Calculated properties

Zr₃TiN₄ in I4/mmm by optB88-vdW → density of states within about 0.2 eV of the Fermi level 0.380 states/eV per atom
PuPt2Si2 in P4/nmm by OFR2 (remark: not the ground state) → density of states within about 0.2 eV of the Fermi level 1.412 states/eV per atom, spin polarisation near the Fermi level 62.48 %, largest spin moment on one atom 4.951 μB
PdNi₆ in R3̄m, (112̄0) face, d_slab = 5.0 Å by DFT-LDA → density of states within about 0.2 eV of the Fermi level 2.037 states/eV per atom, spin polarisation near the Fermi level -84.19 %, largest spin moment on one atom 0.818 μB
Si₂CGe in Fmm2 by TASK → density of states within about 0.2 eV of the Fermi level 0.024 states/eV per atom
Ca4Ag2InGa in R-3m, (11-20) surface, 7.8 Å film by DFT-LDA → density of states within about 0.2 eV of the Fermi level 0.777 states/eV per atom
VWCr₂ in Fm3̄m, (110) face, d_slab = 8.3 Å by MVS → density of states within about 0.2 eV of the Fermi level 0.852 states/eV per atom
BaGa5, (10-10) film, about 8 Å thick, with Pt for the outermost Ga by rMS-RPBEl (remark: doubtful) → density of states within about 0.2 eV of the Fermi level 0.489 states/eV per atom
ScInO in R3̄m, (101̄1) face, d_slab = 8.9 Å by GGA-PBEsol → density of states within about 0.2 eV of the Fermi level 0.375 states/eV per atom
Fe₃Pt₂Pd in P4/mmm, (101) face, d_slab = 10.4 Å by HSE06 hybrid DFT → density of states within about 0.2 eV of the Fermi level 0.386 states/eV per atom, spin polarisation near the Fermi level -37.53 %, largest spin moment on one atom 3.482 μB
CoNi₃Cu₃ in R3m, (112̄0) face, d_slab = 6.2 Å by GAM → density of states within about 0.2 eV of the Fermi level 1.138 states/eV per atom, spin polarisation near the Fermi level -75.25 %, largest spin moment on one atom 1.949 μB
BaPdP in I4₁md, (100) face, d_slab = 6.6 Å by TM → density of states within about 0.2 eV of the Fermi level 0.877 states/eV per atom
Zr3NO in R-3, (0001) surface, 20.8 Å film by SOGGA → density of states within about 0.2 eV of the Fermi level 0.557 states/eV per atom
Pd₅Sn in Cmme, (110) face, d_slab = 9.1 Å by GGA-PBEsol → density of states within about 0.2 eV of the Fermi level 0.828 states/eV per atom
HfTiVSe₆ in Cm, 2D form, layer number N = 1 by r2SCAN+D3(BJ) → density of states within about 0.2 eV of the Fermi level 0.333 states/eV per atom, spin polarisation near the Fermi level 69.72 %, largest spin moment on one atom 1.437 μB
TaSeTe in P3m1, 2D form, layer number N = 1 by rev-vdW-DF2 → density of states within about 0.2 eV of the Fermi level 0.721 states/eV per atom
TaRh in P4/mmm, (101) face, d_slab = 13.7 Å by r2SCAN+SOC → density of states within about 0.2 eV of the Fermi level 0.641 states/eV per atom